According to ωB97M-V//ωB97X-D3(BJ), gaseous SnH2(AsH3) (name: (arsine)dihydridotin) (remark: not checked against measurements) has a vertical ionization energy of 8.04 eV, an adiabatic ionization energy of 7.50 eV, an adiabatic electron affinity of 0.79 eV and an anion vertical detachment energy of 1.15 eV.

According to PBE0-D3(BJ)//ωB97X-D3(BJ), gaseous SnF4(CO) (name: carbonyltetrafluorotin) (remark: not checked against measurements) has a vertical ionization energy of 13.79 eV, a vertical electron affinity of 1.04 eV, an adiabatic electron affinity (the anion is in loosely held pieces) of 2.34 eV and an anion vertical detachment energy (the anion is in loosely held pieces) of 4.09 eV.

At the r²SCAN-D4//ωB97X-D3(BJ) level, gaseous WOF4 (name: tetrafluorooxotungsten) (remark: not checked against measurements) shows a vertical ionization energy of 13.57 eV, an adiabatic ionization energy of 12.54 eV, a vertical electron affinity of 1.54 eV, an adiabatic electron affinity of 2.05 eV and an anion vertical detachment energy of 2.63 eV.

According to r²SCAN-D4//ωB97X-D3(BJ), gaseous Zr(OtBu)3 (name: tris(tert-butoxo)zirconium) (remark: not checked against measurements) has a vertical ionization energy of 5.80 eV, an adiabatic ionization energy of 5.51 eV, a vertical electron affinity of 0.15 eV, an adiabatic electron affinity of 0.23 eV and an anion vertical detachment energy of 0.25 eV.